When Ba2ScGaS5 [Cmc21] is calculated with r2SCAN+rVV10 shifted to the HSE06 gap, the photon energy at which the direct absorption coefficient reaches 1 μm⁻¹ is 2.99 eV, the calculated offset of the absorption onset above the band gap is 0.15 eV, the photon energy at which the direct absorption coefficient reaches 10 μm⁻¹ is 3.83 eV, the direct contribution to the absorption coefficient at 589 nm is 0.00 per μm and the ideal solar cell efficiency for a 0.5 μm thick absorber with direct absorption only is 4.6 %.

When BaVOF4 [Pca21] is calculated with r2SCAN+U, the B/G is 2.26, the v_l is 4.40 km s⁻¹, the S-wave velocity V_S is 2.32 km s⁻¹, the average sound speed v_avg is 2.60 km s⁻¹, the Debye temperature (Θ_D) is 322 K and the minimum lattice thermal conductivity is 0.87 W/m·K.

We ran r2SCAN on TiVAl [C2/m] and found that its ⟨q_Bader⟩(Ti) is 0.78 e, its ⟨q_Bader⟩(V) is -0.19 e and its ⟨q_Bader⟩(Al) is -0.59 e.

When EuMg(CO3)2 [R-3] is calculated with r2SCAN shifted to the HSE06 gap, the n_⊥c (λ = 589 nm) is 1.76 and the refractive index along the c axis at 589 nm is 1.61.